DFT results

Formula, Symmetry, Method, Occupied Rb p-band center [eV], p-band separation ΔE = E_bottom(F p) − E_top(Rb p) [eV]
Rb2KScF6, P21/c, DFT (r2SCAN), -6.79, 5.20
cubic RbNaSiF₆, F-43m, DFT (r2SCAN), -6.32, 0.84
orthorhombic RbBeF₃, P2₁2₁2₁, DFT (r2SCAN), -6.40, 2.62